Simulation summary

1. TiN(100) (bare) vs. a-Si3N4 (NH2: 4.3 nm⁻², NH: 4.3 nm⁻²), initial uptake of bis(ethylcyclopentadienyl)ruthenium after the inhibitor acetic acid (100 Pa; a full layer wherever it stays), precursor at 10 Pa: transition-state theory on optB88-vdW//r2SCAN+rVV10 (no better than guessing on published processes) (remark: r2SCAN+rVV10 missed its lab check on sticking probabilities; first steps on ideal surfaces, not a film's selectivity; one patch of a glass that a learned potential made; the slab has a lower form; this approach missed its lab check on selectivity; uptake on Si3N4 may be too low; uptake on TiN(100) may be too low) log10 of the uptake rate on TiN(100) over that on Si3N4 (150 °C) -6.5, log10 of the uptake rate on TiN(100) over that on Si3N4 (250 °C) -5.1, log10 of the uptake rate on TiN(100) over that on Si3N4 (350 °C) -4.2